the rubidium calcium magnesium antimonide Rb2CaMgSb2 (P-4m2) was studied in r²SCAN, where its me* equals 0.19 m0.